According to r²SCAN, AgCu2PS4 (Pmn21, No. 31) (+0.8% biaxial strain in the (001) plane) has a longest P–neighbour distance in the first coordination sphere of 2.088 Å and an out-of-plane strain normal to (001) of -0.555 %.
According to HSE06, Zr5SiN8 (R-3m) has a highest Γ-point phonon frequency of the simulation cell of 836.3 1/cm.
At the r²SCAN level, Ti6PdIn (Pm-3, No. 200) (remark: without LO-TO splitting) shows an ω_max(Γ) of 316 1/cm.
At the optB86b-vdW level, molybdenum monoarsenide (P-6m2, No. 187) (-1% uniaxial strain along [0001]) shows a cell volume per atom of 16 Å³ per atom.
At the r2SCAN+D3(BJ) level, Y5C (R-3m, No. 166) shows a density ρ of 4.535 g/cm³, an average nearest-neighbor distance of 3.015 Å, a length of lattice vector a of 3.581 Å, a c-axis lattice parameter of 45.15 Å and a mean distance between the Y site and its first-shell neighbors of 3.389 Å.
At the vdW-DF-cx level, NbCo2Sn (Fm-3m) shows an average DOS within approximately ±0.2 eV of the Fermi level of 1.270 states/eV per atom, a mean Fermi velocity ⟨v_F⟩ of 1.596 10⁵ m/s, a spin polarization ratio near the Fermi energy of -61.43 % and a highest spin moment of any atom of 0.803 μ_B.
At the r²SCAN level, ScHf3Zr2 (P-62m, No. 189) shows an average DOS within approximately ±0.2 eV of the Fermi level of 0.625 states/eV per atom, a Drude ħω_p (rms average over x, y and z) of 3.159 eV, a Drude plasma frequency for light polarized in the basal plane of 3.329 eV, an intraband plasma frequency ω_p (E ∥ c) of 2.788 eV, a ρ_0λ averaged over transport directions of 20.92 10⁻¹⁶ Ω m² and an ab-plane ρ × λ of 19.62 10⁻¹⁶ Ω m².
At the SevenNet-0 (machine-learned potential) level, Sr3Ca3PbS8 (R-3m, No. 166) shows a wavenumber of the lowest-lying optical phonon at the Brillouin zone centre (negative if imaginary) of 57.92 1/cm.
According to r²SCAN, Mn2HgSeTe2 (Cm, No. 8) (remark: not the ground state) has a highest spin moment of any atom of 4.527 μ_B.
At the HSE06 level, Ir5Ni (P4/mmm, No. 123) (-1% biaxial strain in the (110) plane) shows a theoretical VBM–CBM gap of 0.0 eV.
According to r²SCAN, CsRb4I2Cl3 (Immm, No. 71) (remark: doubtful) has a hole eff. mass (directional harmonic avg.) of 1.590 mₑ.
At the PBEsol level, SrZn2F6 (C2/m, No. 12) (+1.2% biaxial strain in the (001) plane) (remark: without LO-TO splitting) shows an ω_max(Γ) of 458 1/cm.